CH3NC(CH)O* + O* -> CH3NC(C)O* + OH* on Ru (10-11) by harmonic transition-state theory on RPBE//rev-vdW-DF2 → log10 of the forward rate constant in s⁻¹ (200 °C, per site at unit coverages) 0.3, log10 of the forward rate constant in s⁻¹ (300 °C, per site at unit coverages) 2.5, log10 of the forward rate constant in s⁻¹ (400 °C, per site at unit coverages) 4.1, log10 of the backward rate constant in s⁻¹ (300 °C, per site at unit coverages) 4.1